crystal & symmetry & functional & remark & ΔH$_{f}$ [eV atom⁻¹] \\
\hline
In$_{2}$Ga$_{3}$P$_{4}$Sb & R3m, rhombohedral & SOGGA & - & -0.17 \\
Sc$_{2}$HfS$_{4}$ & Cmmm, orthorhombic & r2SCAN & - & -2.08 \\
AgZnSbO$_{4}$ & I$\bar{4}$, tetragonal & TPSS & doubtful: it includes the strain energy of another functional's geometry & -0.95 \\
Na$_{2}$LiTl$_{2}$Br$_{5}$ & C2/m, monoclinic & BEEF-vdW & - & -1.43 \\
Li$_{7}$P & Fm$\bar{3}$m, cubic & PBEsol & - & -0.13 \\
Ag$_{2}$ZnO$_{4}$ & I4$_{1}$/a, tetragonal & N12 & - & -0.27 \\
Zr4B2SnGe & P-6m2 & r2SCAN & - & -0.67 \\
Ga3AlNP3 & Pmm2 & PET-MAD-S 1.6 (machine-learned potential) & - & -0.45 \\
Pd$_{4}$Ga & Cmmm, orthorhombic & PBEsol & - & -0.29 \\
Sc$_{3}$Ti$_{3}$Ru$_{2}$Al$_{4}$ & I4/mmm, tetragonal & mBEEF & - & -0.51 \\
LiSnSb & P3m1 & r2SCAN+rVV10 & - & -0.23 \\
TiMoCN & P$\bar{3}$m1, trigonal & optB88-vdW & - & -0.83 \\